DFT results

Calculations on LiCaAl4 in R-3m with DFT-PBEsol yield an ω_log of 21.5 meV, a London penetration depth λ_L in the clean limit of 46 nm, a ξ_clean of 263 nm, a superconducting gap anisotropy on the Fermi surface of 24 % and a λ⟨ω²⟩ of 319 meV². Calculations on CaRh4Si6 in P-6m2 with a learned potential, harmonic, on a structure that the potential relaxed and DFT didn't yield a MLIP-predicted lowest ω_opt(Γ) (< 0 if imaginary) of 115 cm^-1, a highest zone-centre mode wavenumber from an ML force field neglecting LO/TO splitting of 382 cm^-1, a MLIP-predicted frequency of the softest cell-doubling mode (negative for an unstable mode) of -103 cm^-1, a wavenumber of the largest imaginary mode from a machine-learned force field (written as negative, 0 if absent) of -103 cm^-1 and a maximum phonon frequency (machine-learning potential) of 398 cm^-1. With DFT (r2SCAN), we obtain for NaLi2H3 in C2/m a net magnetic moment μ of 0.0 Bohr magnetons per atom. Calculations on Li3LuAs2 in P-3m1 with DFT (r2SCAN) yield an enthalpy of formation of -1.1 eV per atom. Calculations on TiRh5Ir4 in R-3m with PBEsol, at 300 K with vibrations yield a mean atomic volume at room temperature from the PBEsol functional with lattice vibrations of 13.90 Å^3/atom. With hybrid DFT (HSE06), we obtain for CsSrHTe in P-6m2 a calculated lowest direct bandgap of 2.84 eV. Calculations on CsCl-type ScAg with PBEsol, quasi-harmonic to first order yield a PBEsol coefficient of linear thermal expansion (CLTE) at room temperature, averaged over the three axes of 13.9 ppm/°C, a DFT-PBEsol average linear TEC in the range 300–1000 K of 14.4 ppm/°C and a PBEsol Grüneisen parameter γ at room temperature of 1.78. With DFT (r2SCAN), we obtain for K2Ge4O7 in R-3m a mean atomic volume of 17 Å^3/atom. With r²SCAN+rVV10, we obtain for lithium magnesium nitride in Pnma a mean atomic volume of 10 Å^3/atom. Calculations on AlSbO3 in R-3 with an independent-particle absorption spectrum (r²SCAN+rVV10, shifted to G0W0's gap) yield a reciprocal dispersive power of 38.0, a variation of the optical absorption onset with polarisation of 0.02 eV, a maximum theoretical power conversion efficiency (PCE) of a solar absorber layer 500 nm thick of 0.0 %, an α at λ = 230 nm of 0.00 per μm, an optical birefringence at 230 nm of 0.226 and a real refractive index (230 nm) of 2.23. Calculations on Pt3Be in P4/mmm with DFT (r2SCAN) yield a mean atomic volume of 13 Å^3/atom. Calculations on KLiF2 in I-42d with DFT (r2SCAN) yield a theoretical density of 2.53 g cm⁻³, a formation energy with respect to competing phases of 53 meV/atom and a cohesive energy of 4.04 eV per atom. With DFT (r2SCAN), we obtain for filled skutterudite ThFe4P12 an ε_s of 35. With HISS, we obtain for Cu3GaTe2I2 in P-4m2 a calculated HISS band gap of 1.63 eV and a calculated difference between the lowest direct and fundamental band gaps (E_dir − E_g) in HISS of 0.00 eV. Calculations on AgCdTeI in R3m with DFT (r2SCAN) yield a r2SCAN-calculated ε_inf of 6.05. Calculations on Zn2GaSbN4 in Pc (temperature: 300) with Boltzmann equation in PBEsol yield a directionally averaged lattice thermal conductivity κ_l at room temperature from the phonon BTE with PBEsol force constants of 53.37 W/(m K), a smallest principal value of the PBEsol BTE lattice thermal conductivity tensor at room temperature of 50.05 W/(m K), a ratio of highest to lowest directional lattice thermal conductivity at room temperature from the Boltzmann transport equation with PBEsol of 1.15, a PBEsol-BTE average phonon linewidth normalized by frequency at room temperature of 0.5 % and a relative contribution of phonon coherences to the lattice thermal conductivity at room temperature (BTE, PBEsol) of 0.0 %. With r²SCAN+rVV10 with independent particles and G0W0's gap, at long wavelengths, we obtain for Li3PO2S2 in P21/c (gap: G0W0, wavelength: 237, thickness: 500) an index of refraction n(λ → ∞) at the independent-particle level of 1.83 and a long-wavelength birefringence in the independent-particle approximation of 0.120. With DFT (r2SCAN), we obtain for PdGaAl in F-43m a solar absorptance of a flat surface of 19 %, a localized surface plasmon resonance quality factor −ε_1/ε_2 at 633 nm of 4.41, an optical reflectivity at a wavelength of 633 nm of 90 % and a light transmittance τ_v of a layer of thickness 10 nm under daylight illumination of 57 %. Calculations on NaBeP in P63/mmc with r²SCAN+rVV10 yield an enthalpy of formation of -0.6 eV per atom. With r²SCAN+rVV10, we obtain for LuAgMgCl6 in P312 an effective hole mass m_h* along the direction of largest mass of 2.96 m0, a hole density-of-states effective mass of 8.86 m0, an energy separation to the next band at the valence band maximum of 0.00 eV and a minimum splitting between the top two valence bands near the VBM of 0.00 eV. With hybrid DFT (HSE06), we obtain for LaGaN2 in I-42d a calculated lowest direct bandgap of 3.20 eV. With a learned potential, Reuss's bound at 300 K, on a structure that the potential relaxed and DFT didn't, we obtain for Mn2Co3B4 in Immm a bulk modulus in the Reuss approximation at room temperature computed with a machine-learned force field of 178.1 GPa. With r²SCAN+rVV10, we obtain for potassium tin trichloride in P21/m a maximum phonon frequency ω_max at the Gamma point (no NAC) of 295 cm^-1, a Raman shift of the strongest line from 120 to 400 cm⁻¹ of 183 cm^-1, a Raman scattering efficiency of the strongest peak in the 120–400 cm⁻¹ range of 1963.3 10⁻⁹ per cm and steradian, a total Raman efficiency S_tot in the 120–400 cm⁻¹ window without LO lines of 2390.8 10⁻⁹ per cm and steradian and an area of the most intense Raman band in the 120–400 cm⁻¹ range as a percentage of the full-spectrum area of 68 %. Calculations on TaTc6Ga in P-6m2 with DFT (r2SCAN) yield an enthalpy of formation of 0.0 eV per atom.